Crystal  Space group  Case  Functional  Remark  Result
the reaction CH2CH* + O* → CH2C* + OH* on Ru(0001)  -  -  harmonic transition-state theory on rev-vdW-DF2  this method missed its lab check on barriers  log10 of the forward rate constant in site⁻¹ s⁻¹ at 200 °C and unit coverages 0.4; log10 of the forward rate constant in site⁻¹ s⁻¹ at 300 °C and unit coverages 2.7; log10 of the forward rate constant in site⁻¹ s⁻¹ at 400 °C and unit coverages 4.3; log10 of the reverse reaction rate per site in s⁻¹ at unit coverages and 300 °C 4.3
Si(100)-(2×1), with one H on each dimer atom  -  reaction Si-H* + MoCl5 → Si-MoCl4* + HCl at a full inhibitor layer of butylphosphonic acid (bound by BuPO3H2 + H* → PC4H10O3* + H2; 5.1 per nm²), 1.18 nm² cell  HSE06-D3(BJ)//r2SCAN+rVV10  not checked against measurements; a surface atom is drawn up, over an unknown barrier; from a constrained structure, not a true saddle; its electronic state is in doubt; other bonds change too  energy of the transition state with respect to the separated reactants 3.26 eV; Ea from the adsorbed state 3.83 eV; transition-state destabilization by the inhibitor (positive if raised), inhibited minus uninhibited surface at their respective best sites 3.58 eV
non-crystalline SiO2  -  reaction Si-O + NH3 → Si-NH2 + H-O of one molecule with one Si-O bond, transition state for one 1.63 Å Si–O bond chosen for a low TS energy, attacked Si bonded to 4 O, leaving O bonded to 2 Si with a bond angle of 143°  r2SCAN+rVV10  a learned potential made the glass  imaginary frequency ν‡ with the rest of the glass network frozen 261 cm-1; d(Si–O) between the attacked and leaving atoms 2.39 Å; interatomic distance from the attacked Si center to the N of the reacting molecule 1.82 Å; distance between the N of the molecule and the transferred H 1.12 Å; O···H distance (leaving atom to transferred atom) 1.45 Å
monoclinic ZnGaInO4  P2/m  Fe_i diffusion, with its cations ordered, path: the lowest for long-range travel along one line, charge +2  r²SCAN  a rival form or path lies close; not checked against measurements  migration volume ΔVm = ∂Em/∂P -3.4 Å3
freestanding (100)-oriented tetragonal HfO2 (P42/nmc) thin film with a thickness of 8 cation layers  -  planes indexed using lattice constants 3.6, 3.6, 5.2 Å, after adsorption of 2 H2O on each face of the 37 Å² cell  r2SCAN on r2SCAN+rVV10 geometries  not checked against measurements; sensitive to the arrangement of H  abs. face-to-face vacuum-level offset 0.01 eV
bare Mo(110)  -  C atom (in C6H13S; bonded to 2 H, C and S) of reacted HexSH (split into C6H13S (on Mo) and H (on Mo)), coverage 0.89 per nm²  RPBE ΔSCF on r2SCAN+rVV10 geometries  its lab check passed, but had no case like this; other products may be lower  C 1s core-level binding energy relative to EF (calibrated against one experimental peak) 284.93 eV